First-principles data

| compound | space group | method | mean atomic volume [A^3/atom] |
|---|---|---|---|
| KAu2As | I41/amd | r²SCAN+rVV10 | 31.1 |